Simulation summary

compound & symmetry & system & theory & distance from the K atom to its nearest neighbour, As (charge -2) [Å] & displacement of the K atom from the lattice site (charge -2) [Å] \\
\hline
CuAu-ordered GaAlAs2 & P-4m2 & K on Al's site, an ordered alloy & DD-RSH-CAM & 2.89 & 0.89 \\